DFT results

Calculations on ordered CaGeTe0.5Se1.5 (space group Pm) with r2SCAN yield a mean electronic relative permittivity of 9.646 and a long-wavelength refractive index (mean over directions) of 3.106.